DFT results

Formula; Case; Method; Remark; Hf 4f7/2 binding energy shift relative to the substrate peak [eV]; Initial-state contribution to the Hf 4f7/2 core-level shift relative to the substrate peak [eV]; Final-state relaxation term in BE(Hf 4f7/2) − BE(substrate Hf 4f7/2) [eV]
hydroxylated m-HfO2(-111) surface with terminal OH, bridging OH and H2O coverages of 2.3, 2.3 and 2.3 nm⁻²; "surface Hf atom (bonded to 6 O, and to Cl of the adsorbate; 2.0 Å below the adsorbate-free surface's top heavy atom) beside intact adsorbed SiMe3Cl, adsorbate coverage of 0.76 per nm²"; r2SCAN ΔSCF on r2SCAN+rVV10 geometries; "its lab check passed, but had no case like this; less sure for a transition metal in a compound"; 0.32; 0.23; 0.09